Simulation summary

compound & symmetry & system & functional & remark & result \\
\hline
(100) LiAgSO4 surface & I-4 & d_slab = 10.1 Å & HSE06 & - & VBM depth below vacuum 7.9 eV \\
B2PSb & R3m & - & PET-OMat-S (machine-learned potential) & - & ΔHf 0.1 eV/atom \\
TeSe & P212121 & (001) surface, 5.6 Å film & r²SCAN & - & VBM depth below vacuum 4.7 eV \\
Ba4SbS2 & Cmcm & - & r²SCAN & - & ΔHf -1.8 eV/atom \\
(100) TiIr2Ga surface & I4/mmm & d_slab = 4.1 Å & optPBE-vdW & - & density of states within about 0.2 eV of the Fermi energy 0.501 states/eV per atom \\
(11-20) MgPbF6 surface & R-3 & d_slab = 13.3 Å & r²SCAN & - & theoretical Eg (direct) 3.260 eV \\
MAX-phase Zr2InN & - & Si_In, on 1 of 8 sublattice sites & HSE06 & - & energy of substitution 0.3 eV \\
magnesium fluorotitanate & Fm-3m & Au_Mg, on 1 of 8 sublattice sites & r²SCAN & - & unit cell dimension a 7.513 Å; mean dopant-site bond length (CN = 6) 2.220 Å; per-atom volume change ΔV/V0 -6.830 % \\
Hf5Si3 & P6_3/mcm & In_Si, on 1 of 12 sublattice sites & r²SCAN & - & unit cell dimension a 7.902 Å; c-axis length 5.510 Å; mean dopant-site bond length (CN = 11) 2.958 Å; per-atom volume change ΔV/V0 1.672 % \\
Ga2AlP2Sb & Imm2 & - & HSE06 & - & average volume per atom 23 Å^3/atom \\
Ag5Cu & P4/mmm & neutral Ag_i, Cu-rich environment, 24 atoms per supercell & r²SCAN & - & E_f 1.9 eV \\
(101) V5MnFe4 surface & P4/mmm & d_slab = 11.1 Å & PBEsol & - & γ_surf 3.4 J m⁻² \\
Hf2TaNi & P4/mmm & (110) surface, 8.8 Å film & LDA & - & density of states within about 0.2 eV of the Fermi energy 1.246 states/eV per atom \\
(001) ZnSi2O5 surface & Cmcm & d_slab = 9.7 Å & HSE06 & - & theoretical energy band gap 4.9 eV \\
L10 NiFe & - & Ta_Fe, on 1 of 16 sublattice sites & r²SCAN & - & energy of substitution 0.1 eV \\
As3Se2 & R-3m & Pb_As (3-fold site), on 1 of 21 sublattice sites & HISS & - & density of states within about 0.4 eV of the Fermi energy 0.227 states/eV per atom \\
(100) CoPtPdNi surface & I-4m2 & d_slab = 7.5 Å & BLYP & - & density of states within about 0.2 eV of the Fermi energy 1.470 states/eV per atom; DOS spin polarization near EF -65.69 %; largest local spin magnetic moment μ_spin 2.002 μB \\
MgHfRh4Zn2 & P4/mmm & neutral V_Mg, supercell of 32 atoms & vdW-DF3-opt1 & - & density of states within about 0.4 eV of the Fermi energy 0.520 states/eV per atom \\
(100) LaInO surface & P4/nmm & d_slab = 4.0 Å & r²SCAN & doubtful & electron work function 2.8 eV \\
YNi2CuGa4 & R-3m & (11-20) surface, 6.1 Å film & r2SCAN+rVV10 & - & density of states within about 0.2 eV of the Fermi energy 0.409 states/eV per atom \\
Hf2B3 & Cmcm & - & PBEsol & - & density of states within about 0.4 eV of the Fermi energy 0.311 states/eV per atom \\
In8PAs3Sb4 & Pm & neutral V_In (site 5 of 8), 32-atom supercell, referenced to the pure elements & PET-OMAD-S (machine-learned potential) & - & E_f 2.3 eV \\
(11-20) Hf2CSe MAX phase surface & - & d_slab = 5.1 Å & r²SCAN & - & mean distance to the closest neighbouring atom 2.339 Å; film thickness (nucleus to nucleus) 4.188 Å; min. internuclear distance 2.172 Å \\
(11-20) KBiSTe surface & R3m & d_slab = 8.6 Å & HSE06 & - & γ_surf 0.2 J m⁻² \\
W2SeTe3 & - & 2D sheet & r²SCAN & - & unit cell dimension a 3.445 Å; b-axis lattice constant 6.269 Å; out-of-plane distance between the outermost atoms 3.933 Å \\
MgAg2SiSSe3 & Cm & - & SevenNet-0+D3(BJ) (machine-learned potential) & - & ΔHf -0.5 eV/atom \\
(11-20) KScSeTe surface & R3m & d_slab = 4.1 Å & LDA & - & electron affinity (EA) 3.3 eV \\
Zr2Co2Sn & Cmmm & (100) surface, 7.7 Å film & MACE-MPA-0 (machine-learned potential) & - & γ_surf 1.8 J m⁻² \\
chalcopyrite AgAlS2 & I-42d & neutral Al vacancy, 40-atom cell & HSE06 & - & theoretical electronic gap between occupied and empty levels 0.313 eV \\
LaNiIn & P-62m & - & PBEsol & - & ΔHf -0.5 eV/atom \\
(11-20) SrPtTeO6 surface & P312 & d_slab = 10.5 Å & HISS & - & theoretical Eg (direct) 3.085 eV \\
(110) CoAu5 surface & P4/mmm & d_slab = 8.1 Å & PBEsol & - & mean distance to the closest neighbouring atom 2.703 Å; film thickness (nucleus to nucleus) 6.164 Å; min. internuclear distance 2.528 Å \\